{"formula": "Al5 B1 N6", "sg": "P31m", "xc": "GGA-PBEsol", "remark": "doubtful", "CBM effective mass [m₀]": 0.34}
{"formula": "InI", "sg": "Cmcm", "xc": "GGA-PBEsol", "CBM effective mass [m₀]": 0.19}
{"formula": "c-BN", "case": "at 2 GPa", "xc": "PBE+D3", "CBM effective mass [m₀]": 0.39}
{"formula": "C1 Ge1", "sg": "R-3m", "xc": "LDA", "CBM effective mass [m₀]": 0.30}